Computed values

LAK predicts that MgBeZn2Se4 (R3m) has a calculated Eg^dir of 2.879 eV.

HSE06 predicts that MgCdZn₂S₄ (I4̄2m, no. 121) (+1.5% strain applied along the [110] axis) has a calculated Eg^dir of 3.183 eV.

LDA gives AuSnAs (R3m, no. 160) a calculated Eg^dir of 0.668 eV.

DD-PBE0 gives Cu2ZnSiS2Se2 (Fmm2) (at 4 GPa) a calculated Eg^dir of 1.986 eV.